Simulation summary

r²SCAN predicts that the (10-1) surface of Ag3F8 in P21/c has a surface formation energy of 0.24 J m-2.
r²SCAN+rVV10 gives diphosphorus tetrachloride(30-4) surface in P2_1/c, no. 14 a surface formation energy of 0.12 J m-2.
r²SCAN predicts that AuBa2Bi(110) surface in Fm-3m, no. 225 has a surface formation energy of 0.48 J m-2.
r²SCAN gives the (121) surface of CaAu2Cd5 in Immm a surface formation energy of 0.67 J m-2.
r²SCAN gives half-Heusler BiCuMg(331) surface in F-43m, no. 216 a surface formation energy of 0.75 J m-2.
r²SCAN gives Fe3Ir4(31-1) surface in C2/m, no. 12 a surface formation energy of 2.27 J m-2.
r²SCAN predicts that beta-SV3(110) surface has a surface formation energy of 1.72 J m-2.
r²SCAN+rVV10 gives As2Cd2Sr(10-12) surface in P-3m1, no. 164 a surface formation energy of 0.77 J m-2.